Computed values

Within vdW-DF2, LiCuS₂ (Pnnm, #58) is found to have an average volume per atom of 18.4 Å³/atom.